Calculated properties

Compound; Space group; System; Method; Result
Cr8Pt; I4/mmm, No. 139; -; PBEsol+DMFT; "maximum dynamically screened moment of a d shell in the paramagnetic state 0.235 Bohr magnetons; instantaneous d-shell moment (maximum over sites) 1.965 Bohr magnetons; quasiparticle mass renormalisation 1.270"
Ni5Cu; P4/mmm, No. 123; -; EAM (force field); average volume per atom 11.0 Å^3/atom
Al7P2As3Sb2; Cm, No. 8; in the Ga7P2As3Sb2 lattice; GGA-PBEsol; effective mass of electrons 0.33 m_0
Pb3Nb2TiO9; P-3m1; on the lattice of Ba3Nb2TiO9; GGA-PBEsol; "second-order elastic constant C33 209.9 GPa; second-order elastic constant C44 72.70 GPa; Poisson's ratio (Voigt–Reuss–Hill average) 0.355; longitudinal sound speed in the polycrystalline material 5.263 km s⁻¹; aggregate shear-wave velocity VS 2.495 km s⁻¹; θD from the mean sound velocity 353.8 K"
PbGe2F6; C2/m; -; r2SCAN meta-GGA; effective mass of electrons 0.78 m_0
ordered Ta0.5Nb0.5N; P-3m1, No. 164; -0.75% biaxial strain parallel to (11-20); PBEsol+DMFT; "maximum dynamically screened moment of a d shell in the paramagnetic state 0.058 Bohr magnetons; instantaneous d-shell moment (maximum over sites) 1.599 Bohr magnetons; quasiparticle mass renormalisation 1.061"
Sc3HfCd4; P4/mmm, No. 123; -; GGA-PBEsol; formation energy per atom -0.23 eV atom⁻¹
TiAu2; P6/mmm, No. 191; -; GGA-PBEsol; "ρ 14.58 g/cm3; mean nearest-neighbor separation 2.685 angstrom; cell parameter a 4.611 angstrom; c-axis lattice parameter 2.732 angstrom; average of the 14 shortest interatomic distances from the Ti site 2.955 angstrom"
Ga2Al6N6AsP; Cm, No. 8; +3% uniaxial strain parallel to [100]; r2SCAN meta-GGA; "cell parameter a 11.01 angstrom; cell length b 6.590 angstrom; c-axis lattice parameter 7.958 angstrom; ρ 3.876 g/cm3; mean nearest-neighbor separation 1.973 angstrom; shortest P–neighbor distance in the first coordination shell 2.232 angstrom"
Cd3Sn2Se3TeS; Cm, No. 8; -; HSE06 hybrid DFT; calculated band gap 1.52 eV
cadmium metaniobate; C2/m, No. 12; -3.6% biaxial strain parallel to (001); r2SCAN meta-GGA; average volume per atom 13.0 Å^3/atom
ordered Ga0.5Al0.5As; P3m1, No. 156; -; GW (G0W0 from r2SCAN); calculated band gap 1.82 eV